Within LDA, BaPbSn2O6 (P4/mmm, #123) is found to have a min. optical phonon freq. at Γ (imag. as negative) of -85.56 1/cm, a mean high-frequency relative permittivity of 5.307, a static refractive index n(0) averaged over directions of 2.304 and an optical birefringence (extraordinary minus ordinary) of -0.022.
Within GW (G0W0 from PBE), cubic ZrO2 (Fm-3m) is found to have a calculated bandgap energy of 4.72 eV. When it is measured, the band gap is 5.8 eV (cubic fluorite, indirect).
Within PET-OMat-S (machine-learned potential), ZrGeSi2O8 (C2/m, #12) (pressurized to 4 GPa) is found to have a cell volume per atom of 9.5 Å³ per atom.
high-temperature clinoenstatite (MgSiO3) (C2/c, #15) (biaxially strained by -0.5% in the (010) plane) was studied in HSE06@PBE, where its calculated bandgap energy equals 6.44 eV. Experiment gives unstrained MgSiO3 (enstatite, Pbca) a band gap of 8.8 eV (300 K, normal-incidence specular reflectance).
Within MACE-MPA-0 (machine-learned potential), La2CuP2Se (P-6m2, #187) (remark: without LO-TO splitting) is found to have a highest phonon wavenumber at q = 0 (without LO–TO splitting) of 429 1/cm.
Within PET-OMAD-S (machine-learned potential), NbZr3O8 (I4/mmm) (at 4.5 GPa) is found to have a cell volume per atom of 10.5 Å³ per atom.
AgGaTi2O6 (P4/mmm) was studied in PBE (remark: doubtful: it includes the strain energy of another functional's geometry), where its E_form equals -1.85 eV atom⁻¹.
Within LDA, PbVO2Se (P4/mmm) is found to have a cell volume per atom of 15.0 Å³ per atom.
ZrSiO4 (F-43m, #216) was studied in PBE, where its me* equals 0.67 m₀.
In2GaSeS3 (P3m1, #156) (pressurized to 4.5 GPa) was studied in PBE+D3, where its cell volume per atom equals 22.9 Å³ per atom.
Within PBE, ordered Zr0.5Ti0.5CoSi2 (Pm, #6) (+3% biaxial (100) strain at constant perpendicular cell length) is found to have an electronic density of states near the Fermi level (within about 0.2 eV) of 0.553 states/eV per atom.
Ir3MgN (Pm-3m, #221) was studied in MS2 (remark: doubtful: it includes the strain energy of another functional's geometry), where its E_form equals 0.41 eV atom⁻¹.